DFT results

When triclinic ScAg₃As₂O₇N [P1, #1] (middle impurity pair) is calculated with PBEsol (remark: doubtful: the reference from which the result counts may be unsound), the pair interaction energy E_int (negative values indicate attraction) is -1.130 eV. We ran PBEsol on tetragonal V₂RhGa [I4/mmm, #139] and found that its ΔHf is -0.4 eV per atom. We ran HSE06 on Sn substituting for As (SnAs) in tetragonal K₂CaMgAs₂ [P4̄m2, #115] (substituted fraction x = 1/8) (remark: doubtful: it includes the strain energy of another functional's geometry) and found that its substitution energy is 2.2 eV. We ran LDA on Pb substituting for Ag (PbAg) in tetragonal Ca₂IrAgC [P4/mmm, #123] (substituted fraction x = 1/6) (remark: doubtful: it includes the strain energy of another functional's geometry) and found that its substitution energy is -0.7 eV.